| Crystal | Space group | Case | Theory | Lowest optical phonon at the zone centre (negative if imaginary) [cm⁻¹] |
|---|---|---|---|---|
| CuSi2Ta | P4/nmm | on the lattice of HfCuSi2 | PBEsol | 92.34 |